r²SCAN+rVV10 predicts that SrPdP [P63/mmc] has an optical transmission window width above the lowest-energy plasmon of 0.00 eV, a width of the photon-energy range with indefinite permittivity of 0.47 eV, a chroma √(a*² + b*²) of 7, a color coordinate L* of 76, an a* value of 2 and a CIE 1976 colour parameter b* of 7.